## Pd5Hg (space group P3m1, trigonal)
PET-OMAD-S (machine-learned potential) results
lowest Γ-point phonon frequency excluding acoustic modes (imaginary reported as negative): 20.30 cm^-1

## Ga4AlBN6 (space group P3m1, trigonal)
PET-MAD-S 1.6 (machine-learned potential) results
lowest Γ-point phonon frequency excluding acoustic modes (imaginary reported as negative): 83.12 cm^-1

## Lu2GaAlO6 (space group R3, rhombohedral)
DFT-PBEsol results
lowest Γ-point phonon frequency excluding acoustic modes (imaginary reported as negative): 126.9 cm^-1
relative permittivity ε_r (electronic contribution, averaged over directions): 4.106

## VS2, two-dimensional (2D) nanosheet
WC results
lowest Γ-point phonon frequency excluding acoustic modes (imaginary reported as negative): 202.1 cm^-1

## BN (space group P-6m2), +3% biaxial strain in the (0001) plane
GFN1-xTB (tight binding) results
lowest Γ-point phonon frequency excluding acoustic modes (imaginary reported as negative): 12.96 cm^-1

## WMoO6 (space group Amm2), at 3 GPa
DFT-PBE results
lowest Γ-point phonon frequency excluding acoustic modes (imaginary reported as negative): 62.41 cm^-1
relative permittivity ε_r (electronic contribution, averaged over directions): 5.926
orientationally averaged refractive index in the long-wavelength limit: 2.434

## Li2ThN2 (space group P-3, trigonal), 6 GPa
DFT-PBEsol results
lowest Γ-point phonon frequency excluding acoustic modes (imaginary reported as negative): 22.21 cm^-1
relative permittivity ε_r (electronic contribution, averaged over directions): 7.191
orientationally averaged refractive index in the long-wavelength limit: 2.682
birefringence (n_e − n_o): -0.393

## GdYPt2Pb2 (space group R3m, rhombohedral)
PET-OMat-S (machine-learned potential) results
lowest Γ-point phonon frequency excluding acoustic modes (imaginary reported as negative): 40.81 cm^-1

## Cd3SSeTe (space group P3m1, trigonal)
DFT-r2SCAN results
lowest Γ-point phonon frequency excluding acoustic modes (imaginary reported as negative): 25.27 cm^-1

## TaLiS2 (space group P63/mmc)
DFT-PBE results
lowest Γ-point phonon frequency excluding acoustic modes (imaginary reported as negative): -160.6 cm^-1

## GaTe, two-dimensional (2D) nanosheet, strained +3% along both in-plane axes
MACE-MPA-0+D3(BJ) (machine-learned potential) results
lowest Γ-point phonon frequency excluding acoustic modes (imaginary reported as negative): 44.05 cm^-1

## ZnSnO3 (space group R32)
MACE-MPA-0 (machine-learned potential) results
lowest Γ-point phonon frequency excluding acoustic modes (imaginary reported as negative): 85.56 cm^-1

## NbMoN2 (space group P-3m1, trigonal)
PET-OMat-S (machine-learned potential) results
lowest Γ-point phonon frequency excluding acoustic modes (imaginary reported as negative): 161.6 cm^-1

## PtNi3PbSi (space group P3m1, trigonal)
SevenNet-l3i5 (machine-learned potential) results
lowest Γ-point phonon frequency excluding acoustic modes (imaginary reported as negative): 15.08 cm^-1

## B2NP (space group P3m1, trigonal)
GFN1-xTB (tight binding) results
remark: doubtful: it relaxed to a cell whose proportions differ from the given one's by over 8%
lowest Γ-point phonon frequency excluding acoustic modes (imaginary reported as negative): -44.96 cm^-1

## MgCd2HgS4 (space group Amm2, orthorhombic)
DFT-PBE results
lowest Γ-point phonon frequency excluding acoustic modes (imaginary reported as negative): 29.64 cm^-1